## pyrochlore Bi2Sn2O7 [Fd-3m], -2% uniaxial strain along [110]
r2SCAN meta-GGA results
median of the energy distribution of optical transitions: 6.628 eV
strain energy per atom: 3.806 meV/atom
axial stress under uniaxial loading (tensile positive): -4.310 GPa

## AgLiSO4 [I-4]
MACE-MPA-0 (machine-learned potential) results
C44: 11.15 GPa
Poisson's ratio ν_H in the Hill approximation: 0.381
polycrystalline longitudinal sound velocity: 4.003 km/s
S-wave velocity of the polycrystalline material: 1.758 km/s
Debye temperature derived from elastic moduli: 240.6 K

## D023 Pd3Mn, -4.5% biaxial strain in (001), no Poisson relaxation
DFT (PBEsol) results
computed bandgap energy: 0.0 eV

## AgPt6Zr [P4/mmm], +1.2% (001) biaxial strain
r2SCAN meta-GGA results
unit cell dimension a: 4.047 Å
lattice parameter c: 7.878 Å
crystal density: 17.62 g/cc
average nearest-neighbor distance: 2.819 Å
min. Pt–1NN distance: 2.813 Å
distance from platinum to the furthest atom in its first coordination sphere: 2.862 Å

## FeAc2NaSe6 [Fm-3m]
BEEF-vdW results
mean density of states in a window of roughly ±0.2 eV centred on E_F: 0.816 states/eV per atom
maximum spin magnetic moment on a single atom: 2.045 Bohr magnetons

## Er2CCl2 [P-3m1]
r2SCAN+D3(BJ) results
enthalpy of formation: -1.8 eV/atom

## NiCu3Ti12 [I4/mmm], uniaxial strain ∥ [110]: +1%
DFT (PBEsol) results
computed bandgap energy: 0.0 eV

## MnCo3Fe2Ni2 [P-4m2]
DFT (PBEsol) results
remark: not the ground state
computed bandgap energy: 0.0 eV

## Mg5Eu [P6/mmm]
r2SCAN meta-GGA results
mean density of states in a window of roughly ±0.2 eV centred on E_F: 0.843 states/eV per atom
spin polarization around the Fermi energy: 32.70 %
maximum spin magnetic moment on a single atom: 7.044 Bohr magnetons

## Sr2SH2 [P-3m1]
PET-MAD-S 1.6 (machine-learned potential) results
VRH shear modulus G: 35.12 GPa
Hill Young's modulus E_H: 83.68 GPa
C11: 89.35 GPa
C12: 21.14 GPa
C13: 23.89 GPa
C33: 89.98 GPa

## Ta3Mg2O8 [C2/m]
HSE06 hybrid DFT results
remark: doubtful: a missing or small moment may come from starting with too little spin, or none
computed bandgap energy: 0.0 eV

## C10H10Br4N2Zn [P2_1/c]
HSE06+D3(BJ) results
enthalpy of formation: -0.3 eV/atom